Calculated properties

With WC, we obtain for K2Po (Fm-3m) an electron effective mass m* of 0.24 m0.
With PET-OMAD-S (machine-learned potential), we obtain for ordered Ga0.7Al0.3 (No. 12) (remark: doubtful: it relaxed to a cell whose proportions differ from the given one's by over 8%) a bulk modulus K of 61 GPa.
Calculations on the (001) surface of YPdGa (No. 62) (t_film = 11.3 Å) with DFT (PBEsol) yield a surface energy σ of 1.6 J/m².
Calculations on substitutional zirconium on the platinum site (Zr_Pt) in Cu3Au-type PtCu3 (1 out of 8) with MACE-MPA-0 (machine-learned potential) yield a ΔE_sub of 0.5 eV.
With PET-OMat-S (machine-learned potential), we obtain for the (100) surface of IrPt4Pd3 (I4/mmm) (5.8 Å film) a surface energy σ of 1.9 J/m².
With DFT (r2SCAN), we obtain for substitutional selenium on the bromine site (Se_Br) in a sheet of ScBr3 (scandium tribromide) (4.17% Se-doped) a net μ_spin per cell of 1 μ_B and a max. atomic spin moment ms of 0.647 μ_B.
With hybrid DFT (HSE06), we obtain for the (110) surface of Ca2NbN3 (No. 15) (t_film = 10.8 Å) a CBM depth below vacuum of 1.1 eV.
Calculations on a slab cut parallel to the (010) plane of TaPd6Cu5 (~12 Å thick ({110} of the parent tetragonal lattice), outermost Cu replaced by Au) with DFT (PBEsol) yield an E_vac − EF of 5.0 eV.
Calculations on the (110) surface of ZrAlMoN3 (No. 107) (t_film = 6.5 Å) with DFT (PBEsol) (remark: doubtful) yield an electronic DOS in a window of about ±0.2 eV centered on the Fermi energy of 0.401 states/eV per atom.
With rMS-RPBEl, we obtain for a neutral germanium vacancy (V_Ge) in Sc3Ir3Ge2Si (No. 157) (pure-element reservoirs, 27-atom supercell) (remark: doubtful: it includes the strain energy of another functional's geometry) an E_form of 3.3 eV.
With DFT (r2SCAN), we obtain for the (010) surface of Nb2TiC3 (No. 12) (t_film = 4.7 Å) an E_vac − EF of 3.9 eV.
Calculations on Na substituting for Ba (site 2 of 2) in 6H-BaFeO3 (P63/mmc) (1 in 6) with N12 yield an electronic DOS in a window of about ±0.4 eV centered on the Fermi energy of 0.337 states/eV per atom, a spin polarisation of the electronic states near the Fermi level of -27.50 %, a net μ_spin per cell of 20.73 μ_B and a max. atomic spin moment ms of 3.452 μ_B.
With DFT (PBEsol), we obtain for a neutral Zr vacancy in Ra2ZrSnO6 (Fm-3m) (40-atom cell, from the pure elements) an E_form of 16.3 eV.
With v2-sregTM, we obtain for Nb2BAs (P63/mmc) an electronic DOS in a window of about ±0.2 eV centered on the Fermi energy of 0.302 states/eV per atom.
With DFT (PBEsol), we obtain for the (100) surface of BaMn2C2 (No. 139) (t_film = 8.9 Å) an E_vac − EF of 3.3 eV.
With DFT (PBEsol), we obtain for substitutional silver on the indium site (Ag_In) (12-fold site) in In2Au2Sn3 (No. 107) (1 out of 10) an a-axis length of 3.252 Å, a unit-cell parameter c of 30.21 Å, an avg. dopant–NN distance (12 neighbors) of 3.329 Å and a per-atom volume change ΔV/V0 of -1.128 %.
With PBEsol+D3(BJ), we obtain for a (110) film of HgTl (about 11 Å thick, with Li for the outermost Hg) an E_vac − EF of 3.5 eV.
Calculations on TiGeTe4 (No. 36) with rVV10 (remark: doubtful: the gap is so narrow that the bands may be crossed or inverted) yield a calculated VBM–CBM gap of 0.1 eV.
Calculations on a neutral Sn vacancy in InSnBi (P3m1) (27-atom cell) with DFT (PBEsol) yield an electronic DOS in a window of about ±0.4 eV centered on the Fermi energy of 0.530 states/eV per atom.
With DFT (r2SCAN), we obtain for a (100) film of PdAu2Sn6 (about 10 Å thick (on the ordered crystal's own axes)) an E_vac − EF of 4.5 eV.
Calculations on substitutional cadmium on the zinc site (Cd_Zn) (site 1 of 3) in Mg2Zn5O7 (No. 12) (1 out of 15) with DFT (r2SCAN) yield a calculated largest gap near EF of 2.028 eV and a calculated HOMO-LUMO gap of 2.028 eV.
Calculations on Se substituting for P in a sheet of GeP (1 in 24) with hybrid DFT (HSE06) yield a ΔE_sub of 0.9 eV.
Calculations on Sn substituting for Ga (site 3 of 4) in InGa4P4As (Imm2) (1 in 12) with DFT (PBEsol) yield a ΔE_sub of 1.6 eV.
Calculations on substitutional mercury on the cadmium site (Hg_Cd) in Ag2CdSiSe3Te (No. 8) (1 out of 4) with DFT (r2SCAN) yield an a-axis length of 8.509 Å, a cell parameter along the b axis of 8.340 Å, a unit-cell parameter c of 7.378 Å, an avg. dopant–NN distance (4 neighbors) of 2.761 Å and a per-atom volume change ΔV/V0 of 0.080 %.
With DFT-LDA, we obtain for a neutral tellurium vacancy (V_Te) (site 1 of 2) in Y8BTe4S3 (No. 166) (periodic cell with 32 atoms) an electronic DOS in a window of about ±0.4 eV centered on the Fermi energy of 0.426 states/eV per atom.
Calculations on the (001) surface of Pb2RuBiO6 (No. 14) (t_film = 8.3 Å) with r²SCAN+rVV10 (remark: not the ground state; doubtful: it includes the strain energy of another functional's geometry) yield a surface energy σ of 0.6 J/m².
With DFT-LDA, we obtain for substitutional sulfur on the selenium site (S_Se) (site 1 of 3) in a sheet of ordered WSe1.5Te0.5 (16.7% S-doped) (remark: doubtful) a valence band maximum below the vacuum level of 5.4 eV.
With DFT (r2SCAN), we obtain for V4Fe3Co (No. 123) (remark: doubtful) an a-axis length of 2.909 Å and a unit-cell parameter c of 11.62 Å.
With DFT (r2SCAN), we obtain for In2AlAs3 (No. 20) a calculated lowest direct band-gap energy E_dir of 0.920 eV.
With hybrid DFT (HSE06), we obtain for the (110) surface of VPt8 (I4/mmm) (11.7 Å film) a calculated VBM–CBM gap of 0.0 eV.
Calculations on substitutional iridium on the platinum site (Ir_Pt) in TiTaPtAl3 (No. 38) (1 out of 6) with r²SCAN+rVV10 yield an electronic DOS in a window of about ±0.4 eV centered on the Fermi energy of 0.474 states/eV per atom.
Calculations on the (10-10) surface of Ta2RuN3 (No. 189) (t_film = 8.9 Å) with DFT (PBEsol) yield an electronic DOS in a window of about ±0.2 eV centered on the Fermi energy of 0.649 states/eV per atom.